First-principles data

When a neutral Ta vacancy (11-fold site) in Ta5Ge3 in Fmmm (32-atom cell, Ta-rich) is calculated with AM05 (remark: doubtful: it includes the strain energy of another functional's geometry), the defect formation energy is 2.50 eV.